Calculated properties

A neutral S antisite on the P site in Y$_3$PS$_2$ (P$\bar{3}$m1) (24-atom supercell) was studied in DFT-PBEsol, where its near-Fermi-level density of states (DOS, window half-width ≈ 0.4 eV) equals 0.378 states/eV per atom.
IrNi$_6$Cu$_5$ intermetallic (Immm) was studied in DFT-PBEsol, where its formation energy per atom equals 0.0 eV per atom.
A neutral Ru antisite on the W site in Ta$_2$WRu intermetallic (Fm$\bar{3}$m) (supercell size: 32 atoms, reference: pure elements) was studied in rSCAN (remark: doubtful: it includes the strain energy of another functional's geometry), where its ΔE$_f$ equals -0.4 eV.
Within DFT-PBEsol, Ag$_3$SiTe$_4$(110) surface (Pmn2$_1$) (11.3 Å slab) is found to have an electron work function of 5.0 eV.